1. hexagonal ZnTe (space group P63mc, No. 186): GGA-PBEsol theoretical density 5.725 g cm⁻³, mean nearest-neighbour distance 2.628 Å, a-axis length 4.282 Å, lattice constant c 7.049 Å, Te-site bond length averaged over the 4 nearest neighbours 2.629 Å [experimental value: a = 4.31, c = 7.09 Å (hexagonal high-temperature form, high-temperature form, above 430 C); ZnTe (F-43m): density 5.7 g/cm³ (300 K)]
2. WSeTe (space group Pm, No. 6), (001) in-plane biaxial strain of +1%: PBE+D3(BJ) volume per atom 23.0 Å3/atom
3. diamond (C): HSE theoretical band gap 5.39 eV [experimental value: band gap 5.47 eV (diamond II)]
4. Hf4CP4 (space group I4/mmm, No. 139), (001) in-plane biaxial strain of -1.2%: PET-OMat-S (machine-learned potential) E_strained − E_unstrained 3.453 meV atom⁻¹, average in-plane normal stress (+ tensile, − compressive) -1.977 GPa
5. InGa3P4 (space group R3m), +2.4% uniaxial strain along [1-100]: DFT-LDA electron effective mass m* 0.12 m0
6. Ge2ZrTiO6 (space group P4/mmm, No. 123), 8 GPa: DFT-LDA theoretical band gap 1.21 eV
7. Rb5AuSe3 (space group P-62m, No. 189), same cell size and shape as Rb5AgSe3: GGA-PBE theoretical Eg^dir 0.719 eV
8. Ga3AsSb2 (space group I-4m2), +1.5% biaxial strain in the (001) plane: MACE-MPA-0 (machine-learned potential) E_strained − E_unstrained 2.543 meV atom⁻¹, average in-plane normal stress (+ tensile, − compressive) 0.964 GPa